PET-OMat-S (machine-learned potential) predicts that Co3Pd5 (P4/mmm) (remark: without LO-TO splitting) has an ω_max(Γ) of 230 cm-1.

rVV10 predicts that Na2H11PO8 (Pmn21) (ε_[100] = -1.5%, uniaxial) (remark: without LO-TO splitting) has an ω_max(Γ) of 3445 cm-1.